Simulation summary

Within r2SCAN with spin–orbit coupling, Chevrel-phase Mo6TlS8 (r²SCAN geometry) is found to have a product ρλ of resistivity and mean free path (constant mean free path, along a) of 41.7 ×10⁻¹⁶ Ω m², a product ρλ of resistivity and mean free path (constant mean free path, along c) of 43.8 ×10⁻¹⁶ Ω m² and a product ρλ of resistivity and mean free path (constant mean free path, from the conductivity's mean over directions) of 42.4 ×10⁻¹⁶ Ω m². β-Ta2H (C222) (r2SCAN structure, axes a < b < c) was studied in HSE06 + Boltzmann transport with a constant mean free path (remark: the same calculation in r2SCAN missed its lab check), where its ordinary weak-field Hall coefficient at 295 K (negative if electron-like) (field along a) equals 2.98 ×10⁻¹⁰ m³/C, its ordinary weak-field Hall coefficient at 295 K (negative if electron-like) (field along b) equals 1.54 ×10⁻¹⁰ m³/C, its ordinary weak-field Hall coefficient at 295 K (negative if electron-like) (field along c) equals 0.906 ×10⁻¹⁰ m³/C and its ordinary weak-field Hall coefficient at 295 K (negative if electron-like) (averaged over directions) equals 1.81 ×10⁻¹⁰ m³/C. the gas-phase reaction SiH3OCH3 → SiH3O + CH3 was studied in RPBE//PBE0-D3(BJ) (remark: not checked against measurements), where its reaction enthalpy at 298 K equals 343.2 kJ/mol. Sn migration by the vacancy mechanism in RuAl (Pm-3m) (on Ru's site, paired with a vacancy of Ru) was studied in r2SCAN (remark: not checked against measurements; an upper bound; activation energies built on it missed their lab check), where its migration barrier (in all three dimensions) equals 2.44 eV and its top of the highest hop in which the guest moves (above the lowest guest-vacancy pair) equals 2.32 eV. Within ωB97M-V//ωB97X-D3(BJ), RuO⁻ → O⁻ + Ru (gas phase) (remark: not checked against measurements; an atom's spin-orbit lowering may be too small) is found to have a dissociation energy at 0 K of 4.50 eV. A surface Rh atom (bonded to H and 9 Rh; level with the adsorbate-free surface's top heavy atom; one of 3 alike) beside reacted HBr (split into Br (on Rh) and H (on Rh)) on bare Rh(111) surface (coverage = 1.01/nm2) was studied in RPBE ΔSCF on r2SCAN+rVV10 geometries (remark: other products may be lower), where its core-level Rh 3d5/2 binding energy (from the Fermi level, calibrated to one measured line) equals 306.80 eV and its core-level Rh 3d5/2 binding-energy shift (relative to the substrate's own line) equals -0.42 eV. Within r2SCAN+rVV10, the reaction Ta-O-H* + Hf(NMe2)4 → Ta-O-Hf(NMe2)3* + HNMe2 (next cycle's ligand exchange; following O-H* + TaCl5 → O-TaCl4* + HCl and then O-TaCl4* + H2O → O-TaCl3(OH)* + HCl and then O-TaCl3(OH)* + H2O → O-TaCl2(OH)2* + HCl and then O-TaCl2(OH)2* + H2O → O-TaCl(OH)3* + HCl and then O-TaCl(OH)3* + H2O → O-Ta(OH)4* + HCl; the grafted Ta is bonded to one O and one OH of the surface) on silanol-terminated SiO2(101) in the α-cristobalite structure, α_OH = 4.9 OH/nm² (single silanols only) (surface supercell of 1.63 nm²) (remark: this method missed its lab check on barriers; no saddle was found) is found to have an activation barrier (from the start of the path) of 0.00 eV and an overall barrier (largest rise from any state to a later one, desorption included) of 0.82 eV. The etch step *WBr2 + *Br → WBr3(g) (the W is an adatom, and takes Br from the terrace) on W(110) with 3.5 Br/nm² on the terrace (cell area 1.13 nm²) was studied in transition-state theory on RPBE//r2SCAN+rVV10 (remark: not checked against measurements; the products lie above the transition state), where its log10 of the rate constant of crossing the barrier in s⁻¹ (25 °C) equals -3.5, its log10 of the rate constant of crossing the barrier in s⁻¹ (250 °C) equals 3.4 and its log10 of the rate constant of crossing the barrier in s⁻¹ (600 °C) equals 7.1.